Computed values

* bare Ir(111) slab, B atom (in C2H6B; bonded to 2 C, and to 3 Ir of the surface) of reacted BMe3 (split into C2H6B (on Ir) and CH3 (on Ir)), coverage 0.98 per nm²: r2SCAN+rVV10 (remark: other products may be lower) minimum B–C bond length 1.60 Å, distance from B to its farthest bonded C neighbor 1.63 Å, minimum B–Ir bond distance to the substrate 2.17 Å, maximum bond length r_max(B–Ir_surf) 2.53 Å, vertical position with respect to the top non-H surface atom prior to adsorption 1.8 Å
* pristine RuAl(110), B atom (bonded to 3 C, and to 2 Ru of the surface) of intact adsorbed BMe3, coverage 1.00 per nm²: r2SCAN+rVV10 minimum B–C bond length 1.61 Å, distance from B to its farthest bonded C neighbor 1.65 Å, minimum B–Ru bond distance to the substrate 2.58 Å, maximum bond length r_max(B–Ru_surf) 2.59 Å, vertical position with respect to the top non-H surface atom prior to adsorption 2.1 Å